| crystal | system | theory | remark | intensity-weighted average harmonic wavenumber [1/cm] |
|---|---|---|---|---|
| α-cristobalite SiO₂(101) slab bearing 4.9 single silanols (≡Si-OH) per square nanometer of surface | band of the rock of CH3 bonded to Si (the highest in wavenumber of 3 such; 3 modes per cell) at the reacting site before the step O-SiMe3* + ZnEt2 → O-ZnEt* + SiMe3Et (earlier: SiMe3(NMe2) binds at O-H and loses NMe2 as HNMe2), 1.6 nm² cell | rev-vdW-DF2 | such values missed their lab check in r2SCAN+rVV10 | 839 |